- LaNa2KCl6 (R3, rhombohedral), Pb atom occupying a Na lattice site (PbNa) (site 1 of 2), 1 in 6: r2SCAN+D3(BJ) (remark: doubtful: it includes the strain energy of another functional's geometry) substitutional energy 3.64 eV
- Sc4YN5 (I4/m, tetragonal): HSE06 calculated min. direct gap 1.693 eV